Au14MnMg in P4/mmm, #123
functional: HSEsol
largest spin moment on one atom: 4.600 μB

Cd3S2Te in Imm2, #44, (100) slab, 8.5 Å thin film
functional: r²SCAN+SOC
remark: doubtful: it includes the strain energy of another functional's geometry
surface energy: 0.34 J/m2

Al2FeCrMg2O8 in Imm2, #44
functional: optB88-vdW
remark: not the ground state
net moment: 0.54 μB/atom

ZnCd3S4 in P3m1, #156, Te incorporated on the S sublattice (site 5 of 8), 1 out of 24
functional: r²SCAN+D4
calculated widest gap near the Fermi level: 1.671 eV
calculated gap between filled and empty levels: 1.671 eV

In4GaN5 in R3m, O substituting for N (site 5 of 5), 1 in 15
functional: optPBE-vdW
calculated gap between filled and empty levels: 0.000 eV

Sc2CrC2 in C2/m, (001) surface, 16.5 Å film
functional: DFT-r2SCAN
surface energy: 2.14 J/m2

In3BiSe6 in P21/m, #11, (010) slab, 8.3 Å thin film
functional: DFT-HSE06
electron affinity: 3.99 eV

NbBiSr2O6 in R3, #146
functional: DFT-r2SCAN
lattice constant a: 5.883 Å
lattice constant c: 15.53 Å

MnN4H8Cl2 in C2/m, #12
functional: RS-DDH
calculated widest gap near the Fermi level: 6.385 eV
calculated gap between filled and empty levels: 6.385 eV
largest spin moment on one atom: 4.591 μB

CdNa2SiSe4 in I-4, #82, vanadium incorporated on the Si sublattice, 1 out of 4
functional: HSE12s
calculated widest gap near the Fermi level: 2.329 eV
calculated gap between filled and empty levels: 2.329 eV
net spin moment of the cell: 1 μB
largest spin moment on one atom: 1.208 μB

Be2MgS3 in Cc, #9
functional: MS1
calculated widest gap near the Fermi level: 3.844 eV
calculated gap between filled and empty levels: 3.844 eV

GaCo7 in Fm-3m, #225, Si incorporated on the Ga sublattice, 1 out of 4
functional: DFT-r2SCAN
remark: doubtful
net spin moment of the cell: 46.96 μB

Ni2Co in C2/c, #15
functional: DFT-PBEsol
net moment: 0.98 μB/atom

CoCuIn3 in P3m1
functional: DFT-r2SCAN
lattice constant a: 4.427 Å
lattice constant c: 5.327 Å

Fe4NbHf5 in P4/mmm, #123
functional: N12
remark: doubtful
density of states within about 0.2 eV of the Fermi level: 0.552 states/eV per atom

Al2Zn3Ag2 in C2/m, #12, neutral Zn monovacancy (next to 4 Ag, 3 Al and 5 Zn), 28-atom simulation cell, with respect to the elemental phases
functional: DFT-r2SCAN
defect formation energy: 0.38 eV

Ag8Al3 in C2/m, (100) surface, 8.8 Å film
functional: MACE-MPA-0 (machine-learned potential)
surface energy: 0.93 J/m2

Cd4MgSe5 in I-4, #82, (100) slab, 4.8 Å thin film
functional: BEEF-vdW
remark: doubtful: it includes the strain energy of another functional's geometry
surface energy: 0.52 J/m2

ZnAu2Mg4 in R-3m, #166, Sn incorporated on the Zn sublattice, 1 out of 7
functional: DFT-r2SCAN
lattice constant a: 4.591 Å
lattice constant c: 22.09 Å
mean distance from the doped site to its 14 nearest neighbours: 3.057 Å
change in volume per atom: 1.215 %

Ti2Zr2Se5Te3 in P1, #1, neutral Ti monovacancy, 36-atom simulation cell, with respect to the elemental phases
functional: rVV10
defect formation energy: 4.01 eV

PtSeTe in P3m1, #156
functional: DFT-PBEsol
lattice constant a: 3.915 Å
lattice constant c: 4.924 Å
density: 10.20 g/cm³
mean distance to the nearest neighbour: 2.600 Å
shortest distance between two atoms: 2.576 Å

Ca2Mg3Ir in P63/mmc, (10-10) surface, 10.2 Å film
functional: vdW-DF-cx
work function: 2.04 eV

Sn2InNi8 in Immm, #71
functional: DFT-r2SCAN
lattice constant a: 3.650 Å
lattice constant b: 7.335 Å
lattice constant c: 11.02 Å

Ir6CoGa5 in Immm
functional: MACE-MPA-0 (machine-learned potential)
lowest optical phonon at the zone centre (negative if imaginary): 62.98 cm⁻¹

CuLa3 in P4/mmm, #123
functional: DFT-HSE06
calculated band gap: 0.00 eV

Pd
functional: DFT-PBEsol
density of states within about 0.4 eV of the Fermi level: 1.783 states/eV per atom

PdSc6Si2 in P-62m, #189
functional: SevenNet-l3i5 (machine-learned potential)
remark: without LO-TO splitting
top optical phonon: 242 cm-1

Ti4C2PSe in P-6m2, #187, (11-20) slab, 8.0 Å thin film
functional: DFT-PBEsol
surface energy: 2.33 J/m2

BaCuAs in I41md, (110) surface, 4.7 Å film
functional: DFT-r2SCAN
ionization energy: 2.70 eV

W3NbSe7Te in P3m1, #156, S incorporated on the Se sublattice (site 4 of 7), 1 out of 21
functional: DFT (LDA)
remark: doubtful: it includes the strain energy of another functional's geometry
substitution energy: -0.77 eV

Ba2Mn3As2O2 in I4/mmm
functional: PBEsol+DMFT
remark: not the ground state
calculated band gap: 0.00 eV

CdCu2GeSSe3 in Cm, #8, (010) slab, 8.0 Å thin film
functional: DFT-PBEsol
calculated smallest direct gap: 1.132 eV